First-principles data

DFT-r2SCAN gives rhombohedral strontium cobalt germanide Sr2CoGe (space group No. 160) (lattice parameters set to Sr2IrGe values) (remark: doubtful: differences from other cells or methods may come from unequal k-meshes, smearings or other settings) an elastic constant C44 of 3.99 GPa.
Stillinger-Weber (force field) predicts that trigonal Cd4SeTe3 (space group No. 156) has an elastic constant C44 of 20.10 GPa, a Poisson's ratio (Hill average) of 0.290, a longitudinal speed of sound in a polycrystal of 3.567 km/s, a transverse speed of sound in a polycrystal of 1.938 km/s and an elastic Debye temperature of 202.1 K.
SevenNet-l3i5 (machine-learned potential) predicts that SbGaF6 (space group R-3) has an elastic constant C44 of 35.07 GPa, a Poisson's ratio (Hill average) of 0.069, a longitudinal speed of sound in a polycrystal of 3.348 km/s, a transverse speed of sound in a polycrystal of 2.277 km/s and an elastic Debye temperature of 295.5 K.
MACE-MPA-0 (machine-learned potential) predicts that tetragonal Zr-Tl-Al compound ZrTlAl2 (space group No. 123) has an elastic constant C44 of 56.60 GPa and a Poisson's ratio (Hill average) of 0.293.
DFT-PBEsol gives hexagonal cesium niobium vanadium sulfide Cs2NbVS4 (space group No. 187) an elastic constant C44 of 43.23 GPa, a Poisson's ratio (Hill average) of 0.237, a longitudinal speed of sound in a polycrystal of 5.058 km/s, a transverse speed of sound in a polycrystal of 2.968 km/s and an elastic Debye temperature of 355.1 K.
vdW-DF3-opt2 gives Rh2AgGe (space group Fm-3m) an elastic constant C44 of 6.34 GPa, a Poisson's ratio (Hill average) of 0.464, a longitudinal speed of sound in a polycrystal of 4.398 km/s, a transverse speed of sound in a polycrystal of 1.139 km/s and an elastic Debye temperature of 158.3 K.
SevenNet-0 (machine-learned potential) gives rhombohedral Ti-V-Fe compound Ti2V3Fe (space group No. 166) an elastic constant C44 of 29.73 GPa, a Poisson's ratio (Hill average) of 0.410, a longitudinal speed of sound in a polycrystal of 5.953 km/s, a transverse speed of sound in a polycrystal of 2.328 km/s and an elastic Debye temperature of 323.0 K.
DFT-PBEsol predicts that La2Ru4GeSb3 (space group P-4m2) has an elastic constant C44 of 37.95 GPa, a Poisson's ratio (Hill average) of 0.384, a longitudinal speed of sound in a polycrystal of 4.541 km/s, a transverse speed of sound in a polycrystal of 1.971 km/s and an elastic Debye temperature of 242.3 K.